Within TPSS, FeSi in Pm-3m, No. 221 is found to have a near-Fermi-level density of states (DOS, window half-width ≈ 0.4 eV) of 0.490 states/eV per atom.